With HSE06-D3(BJ), we obtain for the band of the Si-O stretch of OH bonded to Hf and Si (one mode per cell) at the reacting site after the step O-HfCl3* + H2O2 → O-HfCl2(OOH)* + HCl (earlier: HfCl4 binds at O-H and loses Cl as HCl) on α-cristobalite SiO2(101) with 4.9 single silanols per nm² (1.6 nm² cell) (remark: the product may have lower forms) a mean internuclear distance r of the bonds taking part in the stretch of 1.676 angstrom.